Simulation summary

gas-phase dissociative electron attachment e⁻ + HNsBu2 → CH3CH2CH(CH3)NH⁻ + CH3CHCH2CH3, parent molecule: di-sec-butylamine by PBE0-D3(BJ)//ωB97X-D3(BJ) (remark: not checked against measurements) => thermochemical onset at 0 K 2.60 eV
F⁻ production by DEA to gas-phase VOF2 with VOF as the neutral fragment by PBE0-D3(BJ)//ωB97X-D3(BJ) (remark: not checked against measurements) => thermochemical onset at 0 K 2.23 eV
the gas-phase dissociative ionization e⁻ + SiF3(OCH2CF3) → SiF3⁺ + OCH2CF3 + 2 e⁻ by PBE0-D3(BJ)//ωB97X-D3(BJ) (remark: not checked against measurements) => thermochemical onset at 0 K 14.32 eV
gas-phase DEA channel (CuI)2 + e⁻ → CuI⁻ + CuI by r²SCAN-D4//ωB97X-D3(BJ) (remark: not checked against measurements) => thermochemical onset at 0 K 1.00 eV
SiCl⁺ + SH + 2e⁻ channel in electron ionization of gas-phase SiCl(SH) by B2GP-PLYP-D3(BJ)//ωB97X-D3(BJ) (remark: not checked against measurements) => thermochemical onset at 0 K 10.87 eV
gas-phase dissociative ionization e⁻ + MeSH → SMe + H⁺ + 2 e⁻, parent molecule: methanethiol by B2GP-PLYP-D3(BJ)//ωB97X-D3(BJ) (remark: not checked against measurements) => thermochemical onset at 0 K 17.13 eV
gas-phase dissociative ionization e⁻ + GaH(NMe2) → GaH + NMe2⁺ + 2 e⁻ by CCSD(T)//ωB97X-D3(BJ) (remark: not checked against measurements; a ground state's spin is unsure; the ion is taken intact, though it has a lower isomer) => thermochemical onset at 0 K 10.63 eV
the gas-phase dissociative ionization e⁻ + CFCl3 → CCl3 + F⁺ + 2 e⁻ by r²SCAN-D4//ωB97X-D3(BJ) => thermochemical onset at 0 K 21.87 eV
the gas-phase dissociative ionization e⁻ + GaClBr → GaBr⁺ + Cl + 2 e⁻ by CCSD(T)//ωB97X-D3(BJ) (remark: not checked against measurements) => thermochemical onset at 0 K 11.64 eV
gas-phase ion-pair formation e⁻ + BMe(AsH3) → B(AsH3)⁺ + CH3⁻ + e⁻ by ωB97M-V//ωB97X-D3(BJ) (remark: not checked against measurements; a ground state's spin is unsure) => thermochemical onset at 0 K 10.46 eV
the gas-phase dissociative electron attachment e⁻ + Al(OMe)2 → Al(OMe) + OCH3⁻ by r²SCAN-D4//ωB97X-D3(BJ) (remark: not checked against measurements) => thermochemical onset at 0 K 1.40 eV
gas-phase dissociative electron attachment e⁻ + AsMe → As⁻ + CH3 by B2GP-PLYP-D3(BJ)//ωB97X-D3(BJ) (remark: not checked against measurements) => thermochemical onset at 0 K 1.60 eV
gas-phase dissociative ionization e⁻ + AlMe2(NMe2) → AlMe2 + NMe2⁺ + 2 e⁻ by PBE0-D3(BJ)//ωB97X-D3(BJ) (remark: not checked against measurements; a ground state's spin is unsure; the ion is taken intact, though it has a lower isomer) => thermochemical onset at 0 K 12.53 eV
dissociative ionization of gaseous HCOF into CHF + O⁺ + 2 e⁻ by electron impact by r²SCAN-D4//ωB97X-D3(BJ) (remark: not checked against measurements) => thermochemical onset at 0 K 21.80 eV
the gas-phase ion-pair formation e⁻ + Ta(NEt)H3 → TaH3⁻ + NEt⁺ (rearranged) + e⁻ by PBE0-D3(BJ)//ωB97X-D3(BJ) (remark: not checked against measurements) => thermochemical onset at 0 K 12.36 eV
dissociative ionization of gaseous AlH2F into AlHF + H⁺ + 2 e⁻ by electron impact by r²SCAN-D4//ωB97X-D3(BJ) (remark: not checked against measurements) => thermochemical onset at 0 K 17.01 eV